{"compound": "HfO2/SiO2/Si(110)", "system": "Si dangling bond (backed by three Si, a centre of the Pb family) with added F near the interface, 0.9 Å deep in Si, interface 1, top SiO2/Si(110) interface", "method": "HSE06", "remark": "one site in one model; the site was built around H, so may be tight; a lower structure may be missing; not checked against measurements", "F binding energy for a Fermi level at the top of the Si valence band, measured from interstitial F lying 6.5 Å into the Si (positive means bound) [eV]": 1.52, "energy released on capture of an interstitial F atom from 6.5 Å inside the Si with the Fermi level midway between the VBM and CBM of Si [eV]": 2.40, "binding energy relative to interstitial F at a depth of 6.5 Å in the Si (positive if bound) with the Fermi level at the Si conduction band minimum [eV]": 2.30}